First-principles data

When the adsorbed product of the step GeH4 → GeH3* + H* on Al(111) (clean surface) (coverage 0.91 per nm²) is calculated with r²SCAN on r²SCAN+rVV10 geometries (remark: the product may have lower forms), the Φ (with adsorbate) is 4.42 eV.
We ran r²SCAN on r²SCAN+rVV10 geometries on reacted MoCl5 (split into Cl4Mo (on Ir and O) and Cl (on Ir)) on p(2×2)-O/Ir(111) (0.25 ML, fcc hollow) (coverage 0.98 per nm²) (remark: other products may be lower) and found that its Φ (with adsorbate) is 6.17 eV.
When intact adsorbed SiH2 on Rh(111) (clean surface) (coverage 1.01 per nm²) is calculated with r²SCAN on r²SCAN+rVV10 geometries (remark: partly dissociated, with a bond stretched by over 18%; at best metastable, as a reacted form is lower), the Φ (with adsorbate) is 5.04 eV.
When intact adsorbed WF6 on W(110) (clean surface) (coverage 0.88 per nm²) is calculated with r²SCAN on r²SCAN+rVV10 geometries (remark: at best metastable, as a reacted form is lower), the Φ (with adsorbate) is 5.52 eV.
When intact adsorbed TiF4 on Ru(0001), with a quarter layer of O in hcp hollows (2×2) (coverage 0.99 per nm²) is calculated with r²SCAN on r²SCAN+rVV10 geometries (remark: a bond of the surface opens), the Φ (with adsorbate) is 5.96 eV.
When intact adsorbed SiH3 on bare C54-TiSi2(001) (coverage 0.64 per nm²) is calculated with r²SCAN on r²SCAN+rVV10 geometries (remark: the thin slab distorts; the surface is metastable, as it has a lower form), the Φ (with adsorbate) is 3.94 eV.
We ran r²SCAN on r²SCAN+rVV10 geometries on reacted iPrOH (split into C3H7O (on Ta) and H (on Ta)) on bare θ-TaN(0001), ending in Ta (coverage 1.12 per nm²) (remark: the surface is metastable, as it has a lower form; other products may be lower) and found that its Φ (with adsorbate) is 4.03 eV.
When intact adsorbed Ge(OMe)4 on bare Cu(111) (coverage 1.14 per nm²) is calculated with r²SCAN on r²SCAN+rVV10 geometries (remark: at best metastable, as a reacted form is lower), the Φ (with adsorbate) is 4.28 eV.
We ran r²SCAN on r²SCAN+rVV10 geometries on intact adsorbed HfBr4 on TiN(111), with a full layer of NH in the places of the next N (coverage 1.08 per nm²) (remark: an idealized termination) and found that its Φ (with adsorbate) is 5.90 eV.
When intact adsorbed EtOH on Ta(110) (clean surface) (coverage 0.81 per nm²) is calculated with r²SCAN on r²SCAN+rVV10 geometries (remark: at best metastable, as a reacted form is lower), the Φ (with adsorbate) is 4.01 eV.
When reacted SnCl4 (split into Cl2Sn (on Co and Si) and 2 × Cl (on Co and Si)) on bare CoSi2(111), ending in a Si-Co-Si trilayer (coverage 0.91 per nm²) is calculated with r²SCAN on r²SCAN+rVV10 geometries (remark: other products may be lower), the Φ (with adsorbate) is 4.81 eV.